Simulation summary

r2SCAN meta-GGA predicts that monoclinic Al1 As1 O4 (space group P2/c) (remark: without LO-TO splitting) has a highest optical phonon frequency at Γ of 842 cm^-1.
DFT (PBEsol) predicts that orthorhombic Al1 Ti3 Zn2 (space group Cmmm) (remark: without LO-TO splitting) has a highest optical phonon frequency at Γ of 339 cm^-1.